First-principles data

A Ga atom (neighbours O at 1.87, 1.90, 1.92, 1.95 and 2.09 Å; nearest metal Ga at 2.94 Å; 2.3 Å from the defect) at interstitial H (charge +1; as a hydroxyl; nearest metals Ga at 2.3 Å, Zn at 2.5 Å, Zn at 2.5 Å, Ga at 2.9 Å and Ga at 3.1 Å) in amorphous oxide of Ga and Zn in the atomic ratio 2:1 was studied in HSE06 ΔSCF on r²SCAN geometries (remark: not checked against measurements; a learned potential made the glass; without the cell's charged background, about 0.2 eV higher per unit of positive charge), where its core-level Ga 2p binding-energy shift (relative to its element's mean in the defect-free film) equals 0.19 eV.
sphalerite-structure GaN:(Mg,Mo) with 25 at.% Mg and 8.33 at.% Mo relative to all cations (zero stress, one Ga32Mg12Mo4N48 special quasirandom structure (SQS)) was studied in DFT (PBEsol) (remark: not checked against measurements), where its lattice constant a equals 4.573 Å.
Within LAK on r²SCAN geometries, an O atom (neighbours Zn at 1.91 Å (which has 4 O), Zn at 1.93 Å (4 O), Zn at 1.96 Å (3 O), Zn at 2.01 Å (4 O); 5.97 Å from the defect) at an O vacancy holding one H (charge 0; as H on metal; the missing O was bonded to 4 Zn; nearest metals Zn at 1.9 Å, Zn at 2.1 Å, Zn at 2.1 Å, Zn at 2.7 Å and Zn at 3.3 Å) in amorphous In-Zn oxide (In:Zn = 1:3) (remark: a learned potential made the glass; the structure isn't a minimum in HSE06; it may ionize in a larger cell; this form is never the stable one in HSE06) is found to have a net s spin on the atom (in its PAW sphere) of 0.004 electrons and a net p spin on the atom (in its PAW sphere) of 0.033 electrons.
Within DFT (r2SCAN), a free-standing 0.45 nm diameter [100] nanowire of ZrN in Fm-3m (6 atoms per repeat, as Zr3N3, 300 K, current along the wire) (remark: not checked against measurements; magnetic here, unlike the bulk, perhaps spuriously; another spin state competes) is found to have a ballistic conductance of 1.46 G₀, a ballistic conductance per cross-sectional area of 0.717 ×10¹⁵ S/m², a ratio to the bulk's ballistic conductance per area of 0.683, a ratio to the bulk's conductivity (at the same constant relaxation time) of 0.311 and a share of the ballistic conductance in the majority spin channel of 66 %.
An O atom (neighbours Ga at 1.93 Å (which has 3 O), In at 2.06 Å (5 O), In at 2.08 Å (4 O); 2.99 Å from the defect) at an O vacancy (charge 0; the missing O was bonded to 1 In, 1 Ga and 1 Zn; nearest metals Ga at 1.7 Å, Zn at 1.8 Å, Zn at 2.6 Å, In at 2.9 Å and Ga at 3.7 Å) in amorphous indium gallium zinc oxide with an atomic ratio of In:Ga:Zn = 2:1:2 (broadening = 1 eV, energy calibrated to expt. ZnO peak) was studied in r²SCAN with half a core hole (remark: such values missed their lab check; a learned potential made the glass), where its onset of the O K-edge absorption (where the cross-section reaches 0.25 Mb) equals 531.07 eV, its centroid of the O K-edge absorption (over 528 to 548 eV) equals 538.36 eV, its peak energy of the O K-edge absorption (1st of 2 peaks) equals 535.9 eV and its peak energy of the O K-edge absorption (2nd of 2 peaks) equals 538.7 eV.
gaseous AsF2 (name: arsenic difluoride) was studied in binary-encounter-Bethe (BEB) theory on G0W0 levels//ωB97X-D3(BJ) (remark: not checked against measurements), where its electron-impact ionization rate coefficient (Maxwellian electrons, kT = 2 eV) equals 1.1e-16 m³/s, its electron-impact ionization rate coefficient (Maxwellian electrons, kT = 3 eV) equals 8.4e-16 m³/s, its electron-impact ionization rate coefficient (Maxwellian electrons, kT = 5 eV) equals 5.6e-15 m³/s and its electron-impact ionization rate coefficient (Maxwellian electrons, kT = 10 eV) equals 3.2e-14 m³/s.
Substitutional Ru solute on the Sc site at a coherent (111) twin boundary in Al3Sc (scandium trialuminide) in No. 221 (mirror twin) was studied in r²SCAN (VASP), where its relaxation volume (far from the fault) equals -7.9 Å³.
Within HSE06 on r²SCAN geometries, heavily Cd-doped InAlP2 (P-4m2) with 6.25% substitution on the In sublattice (6.8×10²⁰ cm⁻³) (ordered alloy, periodic dopants in charge state q = 0, undoped lattice parameters from r2SCAN, w/o SOC) (remark: not checked against measurements) is found to have a Fermi level below the valence band edge of 0.217 eV and a Fermi level below the conduction band edge of 2.417 eV.
Within rev-vdW-DF2, a bilayer of HfSSe (Se-Hf-S from the bottom) on ZrS2 in AbC AbC stacking (sites lettered from the bottom, anions in capitals, strained to a common lattice) (remark: not checked against measurements) is found to have a calculated band gap of 0.47 eV.
The band of the antisymmetric C-H stretch of CH2 bonded to C and N (2 modes per cell) at the reacting site before the step O-SiH2(NEt2)* + H2O → O-SiH2(OH)* + HNEt2 (earlier: SiH2(NEt2)2 binds at O-H and loses NEt2 as HNEt2) on amorphous InGaZnO4 with 6.9 OH per nm² (1.2 nm² cell) was studied in DFT (PBEsol) (remark: not checked against measurements; one small patch, and a learned potential made the glass), where its infrared intensity (per cell, field normal to the surface) equals 5.4 km/mol.
Ti on the Hf site next to a H interstitial (Ti_Hf–H_i) in HfZrO4 (hafnium zirconate) in No. 7 (polar orthorhombic phase, Hf and Zr in alternate (001) planes, charge -2, spin 1/2, about C1 symmetry, nucleus: Hf with 1 H at 1.98 Å and 7 O at 2.06 to 2.49 Å, 3.61 Å from the atom with the most spin) was studied in PBEsol on HSE06 geometries, where its net spin on the atom (in its Voronoi cell) equals 0.003 electrons.
Na+In co-substituted rocksalt ZnO (cation-site fractions: 8.33% Na, 8.33% In) (zero stress, one Zn40Na4In4O48 special quasirandom structure (SQS)) was studied in r²SCAN+rVV10, where its effective coordination number of O equals 5.8 and its mean bond length of O equals 2.144 Å.
Interstitial Zn at the perfect screw dislocation in Si in Fd-3m (Burgers vector 1/2⟨110⟩, line along ⟨110⟩, core structure: glide set, reconstructed with a double period, one defect per 15.4 Å of line) was studied in dielectric-dependent r²SCAN hybrid on r²SCAN geometries (remark: the same calculation in r2SCAN missed its lab check; the clean core has a lower form, which was corrected for), where its binding energy to the dislocation (positive if they attract, Fermi level at mid-gap, charge 0 at the core and +1 in the bulk) equals 1.39 eV.
Pd on the Ta site (Pd_Ta) in LiNbO3-type lithium metatantalate was studied in G₀W₀@r²SCAN + r²SCAN relaxation energies (remark: less sure for a partly filled d or f shell; a charge may not be stable; the host's gap is unsure; not converged with the cell's size; not checked against measurements), where its transition level above valence band (-1/-2) equals 3.31 eV.
An In atom (bonded to 6 O; 3.03 Å from the defect) at an O vacancy with one H 3.4 Å away (charge -1; as H on metal; the missing O was bonded to 3 In and 1 Zn; the metals nearest to the vacant site are Zn at 1.6 Å, In at 1.9 Å, In at 1.9 Å, In at 2.8 Å and In at 3.4 Å) in amorphous oxide of In and Zn in the atomic ratio 1:1 was studied in LAK on r²SCAN geometries (remark: such values missed their lab check, which had only other elements; a learned potential made the glass; it may ionize in a larger cell; metals trap two of the electrons, and in HSE06 such forms are almost never as stable as charge +1), where its quadrupole coupling C_Q of ¹¹⁵In equals 223 MHz.
Within DFT (PBEsol), the band of the bend of OH bonded to Si (mixed with the Si-O stretch of OH bonded to Si; motion of the slab's own bonds; the 2nd highest in wavenumber of 3 such; one mode per cell) at the reacting site after the step Ge-O-H* + HfCl4 → Ge-O-HfCl3* + HCl (earlier: GeCl4 binds at O-H and loses Cl as HCl, then H2O replaces the grafted group's Cl with OH, releasing HCl (three times)) on (101)-oriented alpha-cristobalite SiO2 with 4.9 Q3 Si-OH surface sites per nm² (1.6 nm² surface cell) (remark: not checked against measurements; the product may have lower forms) is found to have an infrared intensity (per cell, field normal to the surface) of 0.1 km/mol.